Crystal	Space group	Case	observed	Method	Remark	Result
As1 O4 P1	#62	2D form, 2 layers	-	PBEsol+D3(BJ)	doubtful	conduction-band effective mass 1.80 m0
Pt1 S2 Se2 Zr1	#156	-	-	DFT (LDA)	-	density of electronic states g(E) within roughly 0.4 eV on either side of the Fermi level 0.145 states/eV per atom
Al1 N3 Nb2 (100)	#12	14.0 Å film	-	DFT-r2SCAN	doubtful: it includes the strain energy of another functional's geometry	specific surface energy 2.8 J/m^2
B3N2P	P3m1	Ge substituting for P, 1 in 4	-	GFN1-xTB (tight binding)	-	density of electronic states g(E) within roughly 0.4 eV on either side of the Fermi level 0.049 states/eV per atom
ordered BiBr₁.₅I₁.₅	#8	2D form, 1 layer	-	PBE0@PBE	doubtful	electron affinity 3.4 eV
2H-GaAs	-	-	GaAs (F-43m): band gap 1.43 eV (bulk)	AM05	-	calculated widest gap in the density of states around E_F 0.379 eV; calculated ε(lowest unoccupied) − ε(highest occupied) 0.379 eV
Nb₂InC MAX phase	#194	neutral N at an interstitial site (Nᵢ), 32-atom cell	-	optB88-vdW	-	density of electronic states g(E) within roughly 0.4 eV on either side of the Fermi level 0.492 states/eV per atom
Co2 Mo1 Si2 Ti1 (100)	#31	7.2 Å film	-	DFT-PBE	-	density of electronic states g(E) within roughly 0.2 eV on either side of the Fermi level 0.979 states/eV per atom
B2 Fe1 Ni1 (100)	#31	6.1 Å film	-	RPBE	doubtful: it includes the strain energy of another functional's geometry	specific surface energy 2.9 J/m^2
FeSi-type CoSi	-	Al replacing Si (AlSi), 1 in 16	-	DFT-PBE	doubtful	net spin magnetic moment per cell 0.355 μB; largest single-site spin moment (m_max) 0.031 μB
C3 Hf2 Zr1	#71	-	-	optB88-vdW	doubtful: it includes the strain energy of another functional's geometry	ΔE_f -1.1 eV atom⁻¹
MnCo2	P-3m1	(0001) surface, 11.9 Å film	-	DFT-PBE	doubtful	work function 4.5 eV
HfZr2Se6	P-3m1	Bi substituting for Zr, 1 in 8	-	PBE+D3(BJ)	doubtful	net spin magnetic moment per cell 0.355 μB; largest single-site spin moment (m_max) 0.021 μB
Zr3CN	R3c	-	-	DFT-PBE	-	ΔE_f -1.1 eV atom⁻¹
AlBP2	C2/m	(100) surface, 11.7 Å film	-	DFT-PBEsol	-	mean nearest-neighbor separation 2.006 angstrom; vertical distance between the film's topmost and bottommost nuclei 9.988 angstrom; shortest interatomic distance d_min 1.902 angstrom
ordered Hf₀.₂₅Zr₀.₇₅O₂	#121	-	-	DFT-PBE	-	volume 11 Å3/atom
As3 Sn4 (10-11)	#166	3.5 Å film	-	DFT-PBE	doubtful	density of electronic states g(E) within roughly 0.2 eV on either side of the Fermi level 0.353 states/eV per atom
Cu1 Li1 Nb1 Zr1 (010)	#25	15.2 Å film	-	DFT-r2SCAN	-	work function 3.9 eV
Nb1 S4 Sn1	-	2D form	-	DFT (LDA)	-	work function 5.9 eV
MgZnO2	Pmn21	neutral Mg vacancy, under +0.8% of biaxial strain in the (001) plane ({0001} on the underlying hexagonal axes), 32-atom cell, from the pure elements	-	PBEsol+D3(BJ)	-	defect formation enthalpy ΔH_f 8.8 eV
pyrite-type RhTe₂	-	neutral Rh vacancy (VRh), 24-atom cell	-	DFT-r2SCAN	-	mean radial displacement of the defect's first coordination shell (positive outward) 0.005 angstrom; greatest distance moved by any host atom 0.075 angstrom
Ta (110)	#229	4.6 Å film	Ta (bcc, Im-3m): mean surface energy 2.9 J/m² (best value, extrapolated to 0 K)	optB88-vdW	doubtful: it includes the strain energy of another functional's geometry	specific surface energy 2.6 J/m^2
ScInN2	-	(110) film, about 9 Å thick ({100} on the underlying cubic axes), with Al for the outermost Sc	-	DFT-PBE	-	calculated lowest direct band-gap energy E_dir 0.888 eV
Mo1 N2 Nb1	#156	Zr replacing Nb (ZrNb) (site 2 of 2), 1 in 8	-	PET-MAD-S 1.6 (machine-learned potential)	-	energy of substitution -1.0 eV